Computed values

Formula & Symmetry & Theory & Bulk modulus K [GPa] \\
\hline
Ca3Sn2O7 & No. 36 & r2SCAN+rVV10 & 151 \\
CuMnHfSe4 & No. 74 & DFT (r2SCAN) & 70 \\
AgGa2 & No. 123 & r2SCAN+rVV10 & 79 \\
MgTi3N4 & Pm-3m & DFT (r2SCAN) & 270 \\